Calculated properties

| formula | space group | theory | result |
|---|---|---|---|
| InSb3SeSTe4 | Pm, #6 | PET-OMAD-S+D3(BJ) (machine-learned potential) | isotropic shear modulus μ (Hill approximation) 19.25 GPa; E_VRH 50.66 GPa; highest Γ-point phonon frequency of the simulation cell 224.5 1/cm; mixing energy relative to InSb3S2Te4 and InSb3Se2Te4 in the Pm structure 2.138 meV atom⁻¹; Poisson's ratio (Voigt–Reuss–Hill average) 0.316 |
| Cs2MgBrCl3 | Immm, #71 | MACE-MPA-0+D3(BJ) (machine-learned potential) | isotropic shear modulus μ (Hill approximation) 8.90 GPa; E_VRH 23.38 GPa; highest Γ-point phonon frequency of the simulation cell 256.6 1/cm; mixing energy relative to Cs2MgCl4 and Cs2MgBr4 in the I4/mmm structure 15.49 meV atom⁻¹; Poisson's ratio (Voigt–Reuss–Hill average) 0.313; longitudinal sound speed in the polycrystalline material 3.093 km s⁻¹ |
| K2SrZn2Se3S | Cm, #8 | SevenNet-0+D3(BJ) (machine-learned potential) | isotropic shear modulus μ (Hill approximation) 11.78 GPa; E_VRH 30.55 GPa; highest Γ-point phonon frequency of the simulation cell 222.7 1/cm; Poisson's ratio (Voigt–Reuss–Hill average) 0.297; longitudinal sound speed in the polycrystalline material 3.231 km s⁻¹; isotropic aggregate VS 1.735 km s⁻¹ |
| TaNb2W2Mo | Amm2 | SevenNet-0 (machine-learned potential) | isotropic shear modulus μ (Hill approximation) 37.73 GPa; E_VRH 107.1 GPa; Poisson's ratio (Voigt–Reuss–Hill average) 0.419; longitudinal sound speed in the polycrystalline material 4.504 km s⁻¹; isotropic aggregate VS 1.678 km s⁻¹; θD from elastic constants 219.8 K |
| Hf2Ta2NbC5 | I4/mmm, #139 | SevenNet-l3i5 (machine-learned potential) | isotropic shear modulus μ (Hill approximation) 164.8 GPa; E_VRH 412.9 GPa; elastic stiffness c11 491.2 GPa; elastic stiffness c12 229.3 GPa; elastic stiffness c13 121.8 GPa; elastic stiffness c33 579.1 GPa |
| AgInGeO4 | I-4, #82 | SevenNet-l3i5 (machine-learned potential) | isotropic shear modulus μ (Hill approximation) 12.77 GPa; E_VRH 35.52 GPa; elastic stiffness c11 77.74 GPa; elastic stiffness c12 49.84 GPa; elastic stiffness c13 48.92 GPa; elastic stiffness c33 53.78 GPa |
| Ag2SnTiS4 | Pmn2_1, #31 | DFT (PBEsol) | isotropic shear modulus μ (Hill approximation) 6.36 GPa; E_VRH 18.14 GPa; Poisson's ratio (Voigt–Reuss–Hill average) 0.426; longitudinal sound speed in the polycrystalline material 3.280 km s⁻¹; isotropic aggregate VS 1.176 km s⁻¹ |
| ScZr2Bi | Cmcm | PET-OMAD-S (machine-learned potential) | isotropic shear modulus μ (Hill approximation) 30.26 GPa; E_VRH 80.22 GPa; Poisson's ratio (Voigt–Reuss–Hill average) 0.326; longitudinal sound speed in the polycrystalline material 3.891 km s⁻¹; isotropic aggregate VS 1.979 km s⁻¹; θD from elastic constants 230.7 K |
| LaPdGe2 | Cmcm, #63 | PET-OMat-S (machine-learned potential) | isotropic shear modulus μ (Hill approximation) 33.50 GPa; E_VRH 88.77 GPa; Poisson's ratio (Voigt–Reuss–Hill average) 0.325; longitudinal sound speed in the polycrystalline material 4.136 km s⁻¹; isotropic aggregate VS 2.107 km s⁻¹; θD from elastic constants 252.8 K |
| Rb3K2LiBi2 | R-3m, #166 | DFT (PBEsol) | isotropic shear modulus μ (Hill approximation) 5.48 GPa; E_VRH 14.23 GPa; elastic stiffness c11 25.13 GPa; elastic stiffness c12 8.99 GPa; elastic stiffness c13 2.41 GPa; elastic stiffness c33 27.62 GPa |
| ordered Ta0.5Nb0.5P2 | P1, #1 | PET-OMat-S (machine-learned potential) | isotropic shear modulus μ (Hill approximation) 88.22 GPa; E_VRH 218.4 GPa; Poisson's ratio (Voigt–Reuss–Hill average) 0.238; longitudinal sound speed in the polycrystalline material 6.145 km s⁻¹; isotropic aggregate VS 3.604 km s⁻¹; θD from elastic constants 470.1 K |
| BaSrSi | Pnma | PET-OMat-S+D3(BJ) (machine-learned potential) | isotropic shear modulus μ (Hill approximation) 17.46 GPa; E_VRH 43.57 GPa; Poisson's ratio (Voigt–Reuss–Hill average) 0.248; longitudinal sound speed in the polycrystalline material 3.591 km s⁻¹; isotropic aggregate VS 2.079 km s⁻¹; θD from elastic constants 210.7 K |
| Pd9SnPb2 | P-3m1, #164 | MACE-MPA-0 (machine-learned potential) | isotropic shear modulus μ (Hill approximation) 50.00 GPa; E_VRH 134.1 GPa; highest Γ-point phonon frequency of the simulation cell 174.4 1/cm; mixing energy relative to Pd3Sn and Pd3Pb in the Pm-3m structure -0.620 meV atom⁻¹; Poisson's ratio (Voigt–Reuss–Hill average) 0.341; longitudinal sound speed in the polycrystalline material 4.160 km s⁻¹ |
| Zr6ZnBi2 | P-62m | PET-OMAD-S (machine-learned potential) | isotropic shear modulus μ (Hill approximation) 44.86 GPa; E_VRH 116.7 GPa; elastic stiffness c11 160.5 GPa; elastic stiffness c12 71.59 GPa; elastic stiffness c13 76.41 GPa; elastic stiffness c33 117.7 GPa |
| Cd5HgS3Te2Se | Cm, #8 | Stillinger-Weber (force field) | isotropic shear modulus μ (Hill approximation) 27.76 GPa; E_VRH 70.81 GPa; highest Γ-point phonon frequency of the simulation cell 359.0 1/cm; mixing energy relative to Cd5HgS3Te3 and Cd5HgS3Se3 in the Cm structure -4.947 meV atom⁻¹; Poisson's ratio (Voigt–Reuss–Hill average) 0.276; longitudinal sound speed in the polycrystalline material 3.905 km s⁻¹ |
| Sn3GeS4Se4 | Pm, #6 | rVV10 | isotropic shear modulus μ (Hill approximation) 18.20 GPa; E_VRH 46.72 GPa; Poisson's ratio (Voigt–Reuss–Hill average) 0.283 |
| ReO3-type tungstic oxide | - | DFT (PBEsol) | isotropic shear modulus μ (Hill approximation) 130.2 GPa; E_VRH 332.2 GPa; elastic stiffness c11 647.8 GPa; elastic stiffness c12 45.60 GPa; elastic stiffness c44 68.40 GPa; Poisson's ratio (Voigt–Reuss–Hill average) 0.275 |
| Li2BaSrBi2 | C2/m, #12 | LC-ωPBE | isotropic shear modulus μ (Hill approximation) 27.74 GPa; E_VRH 65.41 GPa; Poisson's ratio (Voigt–Reuss–Hill average) 0.179; longitudinal sound speed in the polycrystalline material 3.451 km s⁻¹; isotropic aggregate VS 2.158 km s⁻¹; θD from elastic constants 226.5 K |
| Hf2Zr2SnS10 | C2/m, #12 | PET-OMat-S+D3(BJ) (machine-learned potential) | isotropic shear modulus μ (Hill approximation) 25.86 GPa; E_VRH 64.21 GPa; Poisson's ratio (Voigt–Reuss–Hill average) 0.241 |
| Hf4AuGaN2 | P-6m2 | MACE-MPA-0 (machine-learned potential) | isotropic shear modulus μ (Hill approximation) 64.91 GPa; E_VRH 169.7 GPa; elastic stiffness c11 222.6 GPa; elastic stiffness c12 85.45 GPa; elastic stiffness c13 116.6 GPa; elastic stiffness c33 244.0 GPa |
| Hg4N2ICl | P6_3/mmc, #194 | DFT (PBEsol) | isotropic shear modulus μ (Hill approximation) 11.92 GPa; E_VRH 33.46 GPa; elastic stiffness c11 69.33 GPa; elastic stiffness c12 47.85 GPa; elastic stiffness c13 46.71 GPa; elastic stiffness c33 108.1 GPa |
| Sc2Sb2Se3Te3 | Cm, #8 | PET-OMAD-S+D3(BJ) (machine-learned potential) | isotropic shear modulus μ (Hill approximation) 30.78 GPa; E_VRH 76.64 GPa; Poisson's ratio (Voigt–Reuss–Hill average) 0.245 |
| RbCaBrI2 | P2_1/m, #11 | MACE-MPA-0 (machine-learned potential) | isotropic shear modulus μ (Hill approximation) 4.23 GPa; E_VRH 11.01 GPa; Poisson's ratio (Voigt–Reuss–Hill average) 0.301; longitudinal sound speed in the polycrystalline material 2.074 km s⁻¹; isotropic aggregate VS 1.106 km s⁻¹; θD from elastic constants 104.1 K |
| La2AuCu | Pmn2_1, #31 | SevenNet-l3i5 (machine-learned potential) | isotropic shear modulus μ (Hill approximation) 8.71 GPa; E_VRH 24.86 GPa; Poisson's ratio (Voigt–Reuss–Hill average) 0.426; longitudinal sound speed in the polycrystalline material 2.836 km s⁻¹; isotropic aggregate VS 1.017 km s⁻¹; θD from elastic constants 115.4 K |